{"compound": "hydroxylated monoclinic HfO2(-111), with 2.3 terminal OH and 2.3 bridging OH per nm²", "system": "surface Hf atom (bonded to 6 O, and to O of the adsorbate; 1.8 Å below the adsorbate-free surface's top heavy atom) beside the adsorbed product of the step O-Ta(NtBu)(NEt2)2* + H2O → O-Ta(NtBu)(NEt2)(OH)* + HNEt2 (earlier: Ta(NtBu)(NEt2)3 binds at O-H and loses NEt2 as HNEt2), coverage 0.76 per nm²", "method": "r²SCAN on r²SCAN+rVV10 geometries", "remark": "the product may have lower forms", "Bader charge on Hf in the ground state [e]": 2.66, "Bader atomic charge q(Hf) in the core-hole final state, hole charge counted [e]": 2.82}